Calculated properties

lithium rhodium zirconium oxide Li₄RhZrO₆ (space group C2) by r2SCAN shifted to the HSE06 gap → refractive index at 589 nm (at 26° from c) 1.77, refractive index at 589 nm (at 34° from b) 2.08, refractive index at 589 nm (at 39° from a) 2.83
In₂Zr₃OF₁₂ (space group R3̄m) by r2SCAN shifted to the HSE06 gap → refractive index at 589 nm (across c) 1.80, refractive index at 589 nm (along c) 1.81
actinium copper tin oxide Ac₂CuSnO₆ (space group C2/m) by r2SCAN shifted to the HSE06 gap → refractive index at 589 nm (at 48° from a) 2.00, refractive index at 589 nm (at 21° from b) 2.08, refractive index at 589 nm (at 26° from c) 2.09
ordered AuBSe₀.₅S₁.₅ (space group C2) by r2SCAN shifted to the HSE06 gap → refractive index at 589 nm (at 57° from a) 3.06, refractive index at 589 nm (along b) 3.24, refractive index at 589 nm (at 24° from c) 3.44